## AlB2-type YB2, at 300 kelvin
DFT (r2SCAN) results
50% thermal conductivity accumulation frequency: 135 cm-1
90% thermal conductivity accumulation frequency: 209 cm-1

## Cu6TaVS8 [P-4m2, no. 115], at 300 kelvin
DFT (r2SCAN) results
50% thermal conductivity accumulation frequency: 35 cm-1
90% thermal conductivity accumulation frequency: 64 cm-1

## KSi2N3 [Cmc21, no. 36], at 300 kelvin
DFT (r2SCAN) results
50% thermal conductivity accumulation frequency: 112 cm-1
90% thermal conductivity accumulation frequency: 343 cm-1

## Ba2OTe [P4/nmm], at 300 K
r2SCAN+rVV10 results
50% thermal conductivity accumulation frequency: 47 cm-1
90% thermal conductivity accumulation frequency: 109 cm-1

## Ba2SnOF6 [Cc, no. 9], at 300 kelvin
DFT (r2SCAN) results
50% thermal conductivity accumulation frequency: 41 cm-1
90% thermal conductivity accumulation frequency: 263 cm-1

## Sr2CaO3 [Fddd, no. 70], at 300 kelvin
DFT (r2SCAN) results
50% thermal conductivity accumulation frequency: 51 cm-1
90% thermal conductivity accumulation frequency: 117 cm-1

## HfTaMoO6 [P-31c, no. 163], at 600 kelvin
r2SCAN+U results
50% thermal conductivity accumulation frequency: 56 cm-1
90% thermal conductivity accumulation frequency: 212 cm-1

## Na2Co(SeO4)2·2H2O [P-1], at 300 K
r2SCAN+U results
50% thermal conductivity accumulation frequency: 56 cm-1
90% thermal conductivity accumulation frequency: 152 cm-1

## K2PbO3 [Cmc21, no. 36], at 300 kelvin
DFT (r2SCAN) results
50% thermal conductivity accumulation frequency: 43 cm-1
90% thermal conductivity accumulation frequency: 333 cm-1

## CuGaTeSe [I212121, no. 24], at 300 kelvin
r2SCAN+rVV10 results
50% thermal conductivity accumulation frequency: 33 cm-1
90% thermal conductivity accumulation frequency: 73 cm-1

## CaYCuTeS2 [Cmcm, no. 63], at 300 kelvin
DFT (r2SCAN) results
50% thermal conductivity accumulation frequency: 46 cm-1
90% thermal conductivity accumulation frequency: 112 cm-1

## Zr2FeNiSb2 [I-42d], at 600 K
DFT (r2SCAN) results
50% thermal conductivity accumulation frequency: 94 cm-1
90% thermal conductivity accumulation frequency: 169 cm-1